First-principles data

Calculations on orthorhombic Li2Ni2(SO4)3 [Pbcn] with r2SCAN+U yield a largest atomic moment of 1.75 μB, a magnetisation of 0.00 T and a lead of parallel spins over the best other order of -4 meV per magnetic atom.
With r2SCAN+U, we obtain for LuNiO2 [P21/m] a volume of 14.3 Å³/atom.
With hybrid DFT (HSE06), we obtain for rhombohedral MnF [R-3m] a calculated band gap of 1.77 eV.
Calculations on orthorhombic VPt2Al3 [P2_12_12_1] with DFT (r2SCAN) yield a largest atomic moment of 2.32 μB, a magnetisation of 0.00 T, a size of the spin polarisation at Fermi level of 0.00 % and a lead of parallel spins over the best other order of -46 meV per magnetic atom.
With DFT (r2SCAN), we obtain for tetragonal Nb2V5CrBeB4 [P4/mcc] a volume of 11.0 Å³/atom.
Calculations on trigonal Na4MgTi4Te9 [P3m1] with DFT (r2SCAN) yield a magnetic moment of 0.00 μB/atom.
Calculations on the (110) surface of K5Ag4TbCu4F32 [P4] with DFT (r2SCAN) (remark: perhaps lowered by a distortion) yield a surface energy of 0.29 J/m2.
With r2SCAN+rVV10, we obtain for double perovskite Ba2CaTeO6 a density of 6.08 g/cm³, an energy above competing phases of -99 meV/atom and a cohesive energy of 5.34 eV/atom. In the lab, Ba2CaTeO6 (Fm-3m) shows a density of 6.04 g/cm³ (perovskite-type, X-ray density).
Calculations on monoclinic SrP2Se6 [P2_1] with DFT (r2SCAN) yield a magnetic moment of 0.00 μB/atom.
With hybrid DFT (HSE06), we obtain for rhombohedral MgCrP [R-3m] a calculated band gap of 0.52 eV.
Calculations on rhombohedral Ge3MoN4 [R-3m] with DFT (r2SCAN) yield a density of 6.23 g/cm³, an energy above competing phases of 214 meV/atom, a cohesive energy of 4.60 eV/atom and a states at Fermi level of 0.24 per eV per atom.
With r2SCAN+rVV10, we obtain for orthorhombic Ca3IrO5 [Pnnm] a formation energy of -2.50 eV/atom.
Calculations on NaMoRe2O6 [P-1] (no spin) with DFT (r2SCAN) yield a calculated band gap of 0.51 eV.
Calculations on trigonal Ni3TiO5 [P3] with r2SCAN+U (remark: the magnetic order is undecided) yield a largest atomic moment of 1.68 μB, a magnetisation of 0.09 T and a lead of parallel spins over the best other order of -62 meV per magnetic atom.
Calculations on monoclinic CuHg(SeO3)2 [P2_1/c] with DFT (r2SCAN) yield a density of 5.80 g/cm³, an energy above competing phases of -7 meV/atom and a cohesive energy of 3.39 eV/atom.
With DFT (r2SCAN), we obtain for triclinic YCrMoN4 [P-1] a density of 5.05 g/cm³, an energy above competing phases of 137 meV/atom and a cohesive energy of 5.53 eV/atom.
With hybrid DFT (HSE06), we obtain for orthorhombic Na2SeI6 [Fddd] a calculated band gap of 2.02 eV.
With r2SCAN+rVV10, we obtain for Cu2TiO3(SeO3) [P-1] a largest atomic moment of 0.67 μB, a magnetisation of 0.00 T and a lead of parallel spins over the best other order of -3 meV per magnetic atom.
Calculations on tetragonal Ti5W3In2 [P4/nmm] with DFT (r2SCAN) yield a volume of 17.2 Å³/atom.
With r2SCAN+U+rVV10, we obtain for CuCoGeO4 [Imma] a density of 5.99 g/cm³ and an energy above competing phases of 29 meV/atom.
Calculations on Y2RuO4F [I4/m] with DFT (r2SCAN) yield a formation energy of -3.05 eV/atom.
With DFT (r2SCAN), we obtain for trigonal NbF [P3_1] a magnetic moment of 0.00 μB/atom.
Calculations on orthorhombic Li5InO4 [Pmmn] with DFT (r2SCAN) yield a volume of 10.6 Å³/atom.
With r2SCAN+rVV10, we obtain for an orthorhombic NaTlBr4(121) slab [P2_12_12_1] a surface energy of 0.21 J/m2.